Computed values

We ran HSE06 on orthorhombic CsHgNiF6 [Imma] and found that its calculated minimum direct band gap is 3.33 eV and its calculated fundamental gap including spin–orbit effects is 3.32 eV. We ran r2SCAN+rVV10 on triclinic C15H8ClNO2 [P-1] and found that its calculated minimum direct band gap is 2.65 eV.